First-principles data

orthorhombic Ca2RhAgGa (Imm2) | HSE06 | lowest zone-centre optic mode frequency (negative when imaginary) 89.34 cm-1
trigonal PbGe8Si3 (P3m1) | GFN1-xTB (tight binding) | lowest zone-centre optic mode frequency (negative when imaginary) 19.40 cm-1
tetragonal ordered Mg0.25Cd0.25Hg0.5S (I-42m) | GGA-PBEsol | lowest zone-centre optic mode frequency (negative when imaginary) 28.54 cm-1
CsRbAu2O4 (Amm2), at 2 GPa | r²SCAN | lowest zone-centre optic mode frequency (negative when imaginary) 49.08 cm-1
triclinic Au2HPS4 (P1), +3% equibiaxial strain in (001) | r²SCAN | lowest zone-centre optic mode frequency (negative when imaginary) 43.41 cm-1 | direction-averaged optical dielectric constant 4.561 | directionally averaged long-wavelength refractive index 2.136
cubic Mg4ZnCd3Hg4 (P-43m), with the lattice vectors of Mg4ZnCd3In4 | r²SCAN | lowest zone-centre optic mode frequency (negative when imaginary) 21.17 cm-1
tetragonal LuNbSi (P4/nmm) | HSE06 | lowest zone-centre optic mode frequency (negative when imaginary) 93.48 cm-1
tetragonal K2HgSnSe4 (I-42m), P = 1 GPa | GGA-PBEsol | lowest zone-centre optic mode frequency (negative when imaginary) 36.83 cm-1 | direction-averaged optical dielectric constant 7.179 | directionally averaged long-wavelength refractive index 2.679 | extraordinary minus ordinary refractive index 0.550
rhombohedral Hf2V3Mn (R-3m) | GGA-PBEsol | lowest zone-centre optic mode frequency (negative when imaginary) 148.0 cm-1
K2GaYO4 (P2/m) | HISS+SOC | lowest zone-centre optic mode frequency (negative when imaginary) -63.86 cm-1
tetragonal Ba2BeN2 (I4/mmm), uniaxial strain ∥ [100]: +1.5% | PBEsol+D3(BJ) | lowest zone-centre optic mode frequency (negative when imaginary) 55.69 cm-1
trigonal Ca3Mg2Cu2P4 (P-3m1) | HSE06 | lowest zone-centre optic mode frequency (negative when imaginary) 76.04 cm-1